formula, case, method, remark, "greatest depth of the Cl (below the host's highest atom, negative above it) [Å]", greatest recoil energy of any of the slab's atoms [eV]
"β-phase Si3N4(0001), clean and reconstructed", "one impact of a neutral 25 eV Cl atom, normal incidence, aim offset 0.1 Å from the highest Si atom, miss distances 0.10 Å from Si 0.6 Å under the top and 1.66 Å from N at the top, slab 0 K", PBEsol molecular dynamics, "not checked against measurements; one trajectory, not a mean", -0.62, 14.77